First-principles data

an O vacancy near the interface of amorphous HfO2 on amorphous InGa3Zn2O8 (0.1 Å into the amorphous HfO2 from interface 2, at a site bonded to 2 Hf + 1 In + 1 Zn) was studied in HSE (remark: one site in one model; one charge is only metastable; the defect moves or rebonds away from this site; not converged with the cell's size; a lower structure may be missing; this method missed its lab check; includes rebonding), where its configuration-coordinate difference ΔQ between the +2 and 0 charge states equals 25.0 amu^½ Å.